DFT results

At the band alignment in G0W0 (on r2SCAN's bands) level, the (101) surface of Cs2HfI4Cl2 in I4/mmm (against: water) (remark: about 0.3 eV more on a face of like energy; the crystal distorts in a learned potential) shows a margin for making oxygen at pH 7 by G0W0 of 1.89 eV. At the band alignment in G0W0 (on r2SCAN's bands) level, the (101) surface plane of Cs$_{2}$HfI$_{4}$Br$_{2}$ in P4$_{2}$/mnm (remark: about 0.4 eV more on a face of like energy) shows a margin for making oxygen at pH 7 by G0W0 of 2.02 eV.